Calculated properties

At the HSE06 on r2SCAN geometries level, an O atom (bonded to 3 In and 1 Zn; 3.01 Å from the defect) at an O vacancy (charge 0; the missing O was bonded to 4 In; nearest metals In at 1.9 Å, In at 2.3 Å, In at 2.5 Å, In at 2.7 Å and Zn at 3.1 Å) in In-Zn-O in the amorphous phase (In:Zn at. ratio 5:1) (remark: such values missed their lab check; a learned potential made the glass; it may ionize in a larger cell) shows a quadrupole coupling C_Q of ¹⁷O of 4.91 MHz.

According to DFT-HSE06, Rh_Al in alpha-alumina (space group R-3c) (charge +1, spin 1/2, about C1 symmetry, nucleus: O with 3 Al at 1.86 to 2.00 Å and 1 Rh at 1.95 Å, 1.95 Å from the atom with the most spin) has a principal ¹⁷O hyperfine value (smallest in size) of 2.26 MHz, a principal ¹⁷O hyperfine value (middle in size) of 4.68 MHz, a principal ¹⁷O hyperfine value (largest in size) of -24.1 MHz and a core-polarization part of the isotropic ¹⁷O hyperfine coupling of 5.81 MHz.

At the DFT-r2SCAN level, an In atom (bonded to 5 O at 2.04 to 2.20 Å) in amorphous In-Ga-Zn oxide (In:Ga:Zn = 2:1:2) (defect-free, quenched sample 6) (remark: such values missed their lab check, which had only other elements; a learned potential made the glass) shows a quadrupole coupling C_Q of ¹¹⁵In of 248 MHz and a field-gradient asymmetry η of 0.60.

At the rev-vdW-DF2 level, the band of the symmetric Mo-F stretch of F bonded to Mo (mixed with the motion of the slab's own bonds; one mode per cell) at the reacting site after the step N-H* + MoF6 → N-MoF5* + HF on (0001)-oriented β-Si3N4 with 6.0 NH2 and 6.0 NH surface species per nm² (1.5 nm² cell) (remark: other bonds also changed, which the equation doesn't show; the product may have lower forms) shows a mean length of the stretching bonds of 1.909 Å.

At the RPBE on r2SCAN geometries level, the recoil ejection of Cl from the surface of Cl-modified Mo(110) (1.2 Cl nm⁻² added to the bare surface) (kick along the outward normal to the Cl atom, which has 3 Cl-Mo bonds to the surface and is outermost, 0.84 nm² cell at 0 K) (remark: the same calculation in r2SCAN missed its lab check on differences between elements' cohesive energies) shows a frozen-atom removal energy (to take neutral Cl far away with every atom frozen) of 3.91 eV.

According to RPBE//r2SCAN+rVV10, the reaction Hf(CH3)3* + F* + Al(CH3)3(g) → Hf(CH3)4* + AlF(CH3)2(g) at a top Hf atom (originally bonded to 6 F) on HfF4(-111) (1.78 nm² cell) (remark: not checked against measurements) has a reaction energy of the ligand's uptake of 1.08 eV.

At the r2SCAN+rVV10 level, a free-standing (101) slab of polar orthorhombic (Pca21) HfO2 with 12 cation layers (polar axis c, with 1 × (OH⁻ added on the positive face and H⁺ added on the negative face) per 36 Å² cell) (remark: not checked against measurements; the bare film is only metastable; sensitive to the arrangement of H) shows a change in ionisation energy from the bare film (from the bulk band edge, mean of both faces) of -0.56 eV.

At the r2SCAN molecular dynamics level, the recoil ejection of Zn from the surface of bare amorphous InGaZnO4 (kick along the outward normal to the Zn atom, which has 3 Zn-O bonds to the surface and lies 1.55 Å below the highest atom, 1.16 nm² cell at 0 K, one trajectory after a recoil of 11.84 eV) (remark: a learned potential made the glass) shows a rise of the Zn (at 83.82 fs) of 3.50 Å, a rise of the Zn (at 104.82 fs) of 4.01 Å and a rise of the Zn (at 128.82 fs) of 4.54 Å.